GdCr4Al8 [I4/mmm, tetragonal] by DFT-r2SCAN => total magnetic moment per atom 0.00 μB per atom
OsIBr3 [Cc, monoclinic] by r2SCAN+rVV10 => total magnetic moment per atom 0.00 μB per atom
MnFeSi [P3m1, trigonal] by DFT-r2SCAN => total magnetic moment per atom 0.33 μB per atom
Na3CrCl6 [P-31c, trigonal] by r2SCAN+U => total magnetic moment per atom 0.30 μB per atom
MnTaNbO6 [P21212, orthorhombic] by r2SCAN+U => total magnetic moment per atom 0.00 μB per atom
AlCr2VO6 [R3, rhombohedral] by r2SCAN+U => total magnetic moment per atom 0.20 μB per atom
Co8Ge2B3 [Pmmn, orthorhombic] by DFT-r2SCAN => total magnetic moment per atom 0.00 μB per atom
Rb3BaPu2O9 [Cm, monoclinic] by r2SCAN+U => total magnetic moment per atom 0.07 μB per atom
Bi2IrO6 [P42/mnm, tetragonal] by DFT-r2SCAN => total magnetic moment per atom 0.00 μB per atom
EuMg2FeH8 [P-3m1, trigonal] by DFT-r2SCAN => total magnetic moment per atom 0.58 μB per atom
AgGeTeO6 [C2/c, monoclinic] by DFT-r2SCAN => total magnetic moment per atom 0.00 μB per atom
stillwellite (CeSiBO5) [P31, trigonal] by r2SCAN+U => total magnetic moment per atom 0.12 μB per atom
RbPbVBr6 [C2, monoclinic] by r2SCAN+U+rVV10 => total magnetic moment per atom 0.22 μB per atom
LiPbPuBr6 [P-31c, trigonal] by r2SCAN+U => total magnetic moment per atom 0.56 μB per atom
CuF2 [Pbcn, orthorhombic] by r2SCAN+U => total magnetic moment per atom 0.00 μB per atom
CrMnIrSi [F-43m, cubic] by DFT-r2SCAN => total magnetic moment per atom 0.50 μB per atom